MS-B86bl run on YbCuSb2, (100) film, ≈13-Å-thick layer finished: electron work function = 3.72 eV
PET-MAD-S 1.6 (machine-learned potential) run on AgGa3Al [P63mc] finished: lowest q = 0 optical phonon frequency ν_opt (minus sign if imaginary) = 13.88 cm⁻¹